Computed values

r2SCAN+rVV10 run on WCl5 on the hydroxylated (-111) facet of monoclinic-phase HfO2 bearing both terminal (2.3 nm⁻²) and bridging (2.3 nm⁻²) OH, adsorbed as the whole molecule, 0.76 per square nanometre (remark: not checked against measurements; at best metastable, as a reacted form is lower in r2SCAN+rVV10; a bond of the surface opens) finished: adsorption energy (negative if bound) = -3.23 eV